DFT results

According to HSE06, trigonal Yb2CN2O2 [P-3m1, No. 164] (remark: 4f levels left out) has a calculated electronic band gap of 5.32 eV. At the sX-LDA level, WGeO4 [Pnna] shows a calculated electronic band gap of 1.52 eV. At the r2SCAN level, orthorhombic AuZn3 [Pmm2, No. 25] shows a calculated electronic band gap of 0.00 eV. In experiments on AuZn3 (primitive cubic, Pm-3n), the band gap is 0 eV (a metal, no gap). According to HSE06, BiAs2PSe2Te4 [Pm] has a calculated electronic band gap of 0.47 eV.